{"formula": "strontiohurlbutite (SrBe2(PO4)2)", "xc": "DFT (r2SCAN)", "density [g/cm³]": 3.24, "energy above competing phases [meV/atom]": -65, "cohesive energy [eV/atom]": 5.92, "measured": "density 3.244 g/cm³ (strontiohurlbutite, calculated from X-ray cell, X-ray diffraction)"}